Crystal  Case  Theory  Remark  ΔE_seg(Lu) relative to the middle of the film, < 0 if favorable [eV per Lu]
unsupported w-AlN(0001) film (P6_3mc, 7 cation layers)  2×2 supercell, 3 × (OH⁻ on the +P face, H⁺ on the −P face), 1 Lu_Al per 33 Å² cell in the outermost +P cation layer  LDA on r²SCAN+rVV10 geometries  the same calculation in r2SCAN+rVV10 missed its lab check; includes a lasting rearrangement of the host  -2.718